Computed values

Compound  Symmetry  Functional  Excess enthalpy over a mechanical mixture of P21/m Ba$_{2}$SiSe$_{4}$ and P21/m Ba$_{2}$SiS$_{4}$ [meV atom⁻¹]
Ba$_{2}$S$_{2}$Se$_{2}$Si  P2$_{1}$/m, #11  HSE06 hybrid DFT  21.77
Ba$_{2}$SSe$_{3}$Si  P2$_{1}$, #4  r2SCAN meta-GGA  -5.387